{"formula": "4H-SiC", "sg": "P63mc", "case": "Mg on Si's site, 4H polytype, charge -1, spin 1/2, on the quasi-cubic site of Si, about Cs symmetry, nucleus: C with 3 Si at 1.82 to 1.83 Å and 1 Mg at 2.08 Å, 3.45 Å from the atom with the most spin, mean of 2 alike", "xc": "DD-PBE0 on HSE06 geometries", "isotropic HFCC for ¹³C [MHz]": 5.43, "anisotropic ¹³C HFC A_aniso (A∥ = A_iso + 2A_aniso) [MHz]": 7.46, "net unpaired spin inside the atomic Voronoi polyhedron [electrons]": 0.072}
{"formula": "C", "sg": "Fd-3m", "case": "As_C, charge 0, spin 1/2, about C3v symmetry, nucleus: C with 4 C at 1.52 to 1.56 Å, 2.55 Å from the atom with the most spin, mean of 3 alike", "xc": "DD-PBE0 on HSE06 geometries", "remark": "the cell is far too small for this state", "isotropic HFCC for ¹³C [MHz]": 36.5, "anisotropic ¹³C HFC A_aniso (A∥ = A_iso + 2A_aniso) [MHz]": -0.20, "net unpaired spin inside the atomic Voronoi polyhedron [electrons]": 0.018}
{"formula": "alpha-Al2O3", "sg": "R-3c", "case": "C on O's site, charge +3, spin 1/2, about C1 symmetry, nucleus: C with 2 O at 1.41 to 1.43 Å and 2 Al at 2.16 to 2.18 Å, part of the defect and with the most spin", "xc": "r2SCAN on HSE06 geometries", "remark": "in a test radical the isotropic part was over 25% off the all-electron value", "isotropic HFCC for ¹³C [MHz]": 174, "anisotropic ¹³C HFC A_aniso (A∥ = A_iso + 2A_aniso) [MHz]": 75.0}
{"formula": "alpha-quartz SiO2", "sg": "P3221", "case": "C on O's site next to Ge on Si's site, charge 0, spin 1, about C1 symmetry, nucleus: C with 1 Si at 1.79 Å and 1 Ge at 1.85 Å, part of the defect and with the most spin", "xc": "r2SCAN on HSE06 geometries", "remark": "in a test radical the isotropic part was over 25% off the all-electron value", "isotropic HFCC for ¹³C [MHz]": 202, "anisotropic ¹³C HFC A_aniso (A∥ = A_iso + 2A_aniso) [MHz]": -37.4}
{"formula": "diamond cubic Si", "sg": "Fd-3m", "case": "interstitial C next to interstitial F, charge 0, spin 1/2, about Cs symmetry, nucleus: C with 3 Si at 1.79 to 1.87 Å, part of the defect and with the most spin", "xc": "DD-PBE0 on HSE06 geometries", "remark": "sensitive to the k-mesh", "isotropic HFCC for ¹³C [MHz]": 44.5, "anisotropic ¹³C HFC A_aniso (A∥ = A_iso + 2A_aniso) [MHz]": 45.4, "net unpaired spin inside the atomic Voronoi polyhedron [electrons]": 0.512}
{"formula": "AlN", "case": "C_N, charge 0, spin 1/2, about Cs symmetry, nucleus: C with 4 Al at 1.93 to 2.03 Å, part of the defect and with the most spin", "xc": "DD-PBE0 on HSE06 geometries", "isotropic HFCC for ¹³C [MHz]": 17.9, "anisotropic ¹³C HFC A_aniso (A∥ = A_iso + 2A_aniso) [MHz]": 55.2, "net unpaired spin inside the atomic Voronoi polyhedron [electrons]": 0.614}
{"formula": "monoclinic HfO2", "case": "C_i, charge +3, spin 1/2, about C1 symmetry, nucleus: C with 3 O at 1.35 to 1.39 Å and 3 Hf at 2.62 to 2.74 Å, part of the defect and with the most spin", "xc": "r2SCAN on HSE06 geometries", "remark": "this charge is never the stable one; in a test radical the isotropic part was over 25% off the all-electron value", "isotropic HFCC for ¹³C [MHz]": 509, "anisotropic ¹³C HFC A_aniso (A∥ = A_iso + 2A_aniso) [MHz]": 65.1}
{"formula": "Si2N2O", "sg": "Cmc21", "case": "nearest-neighbor C_N–C_N pair, charge +1, spin 1/2, about C1 symmetry, nucleus: C with 3 Si at 1.82 to 1.87 Å, part of the defect and with the most spin", "xc": "r2SCAN on HSE06 geometries", "remark": "this charge is never the stable one; in a test radical the isotropic part was over 25% off the all-electron value", "isotropic HFCC for ¹³C [MHz]": 98.3, "anisotropic ¹³C HFC A_aniso (A∥ = A_iso + 2A_aniso) [MHz]": 60.0}
{"formula": "zinc blende Si0.5Ge0.5", "case": "nearest-neighbor C_Si–Va_Si pair, an ordered alloy, charge -1, spin 1/2, about Cs symmetry, nucleus: C with 4 Ge at 2.07 to 2.09 Å, part of the defect, 4.51 Å from the atom with the most spin", "xc": "r2SCAN on HSE06 geometries", "remark": "the ground state is unsure; may be spin-contaminated; rough, as it's sensitive to the k-mesh; in a test radical the isotropic part was over 25% off the all-electron value", "isotropic HFCC for ¹³C [MHz]": -21.8, "anisotropic ¹³C HFC A_aniso (A∥ = A_iso + 2A_aniso) [MHz]": -1.77}